DFT results

With r²SCAN+rVV10, we obtain for Re_5 cluster on monolayer WS2 (lowest-energy geometry found, no chemical reaction with the support) (remark: this method missed its lab check; the intact adatom is only metastable; rests on an intact structure that is metastable against reacting with the surface) a detachment energy of one atom to an isolated adatom of 4.17 eV.

Calculations on Re6/Ag(111) (lowest-energy geometry found, no chemical reaction with the support) with PBEsol (remark: the same calculation in r2SCAN+rVV10 missed its lab check; rests on an intact structure that is metastable against reacting with the surface) yield a detachment energy of one atom to an isolated adatom of 5.04 eV.

Calculations on Ni_4/ZnO(10-10) (wurtzite, bare surface) (lowest-energy geometry found, no chemical reaction with the support) with PBEsol (remark: the same calculation in r2SCAN+rVV10 missed its lab check; the intact adatom is only metastable; rests on an intact structure that is metastable against reacting with the surface; the flat form isn't level) yield a detachment energy of one atom to an isolated adatom of 1.00 eV.

With PBEsol, we obtain for Sb_n (n = 5) on O-precovered W(110) (½ ML O in threefold hollows, 2×1 periodicity) (lowest-energy geometry found, no chemical reaction with the support) (remark: the same calculation in r2SCAN+rVV10 missed its lab check; a larger cell may hold a lower, longer shape; the flat form isn't level) a detachment energy of one atom to an isolated adatom of -0.08 eV.

With rev-vdW-DF2, we obtain for a 5-atom Pd cluster on hydroxylated monoclinic HfO2(-111), with 2.3 terminal OH and 2.3 bridging OH per nm² (lowest-energy geometry found, no chemical reaction with the support) (remark: the same calculation in r2SCAN+rVV10 missed its lab check; may include a change of the surface itself; a cluster changed between flat and heaped in this method) a detachment energy of one atom to an isolated adatom of 0.39 eV.

With PBEsol, we obtain for a 5-atom Fe cluster on bare GaN(10-10) (lowest form found, unreacted with the surface) (remark: the same calculation in r2SCAN+rVV10 missed its lab check; the intact adatom is only metastable; rests on an intact structure that is metastable against reacting with the surface) a detachment energy of one atom to an isolated adatom of 1.91 eV.

Calculations on Fe_4 cluster on uncovered β-Si3N4(0001) (lowest-energy geometry found, no chemical reaction with the support) with rev-vdW-DF2 (remark: the same calculation in r2SCAN+rVV10 missed its lab check; an atom lies within the surface; includes a change of depth between the clusters; the surface is metastable, as it has a lower form) yield a detachment energy of one atom to an isolated adatom of -0.12 eV.

Calculations on 4-atom Co cluster supported on α-cristobalite SiO2(101) with a single-silanol density of 4.9 nm⁻² (lowest-energy geometry found, no chemical reaction with the support) with r²SCAN+rVV10 (remark: this method missed its lab check; may include a change of the surface itself; rests on an intact structure that is metastable against reacting with the surface) yield a detachment energy of one atom to an isolated adatom of 2.43 eV.

Calculations on Mg_5 cluster on monolayer MoSe2 (lowest-energy geometry found, no chemical reaction with the support) with PBEsol (remark: the same calculation in r2SCAN+rVV10 missed its lab check; a larger cell may hold a lower, longer shape) yield a detachment energy of one atom to an isolated adatom of 0.70 eV.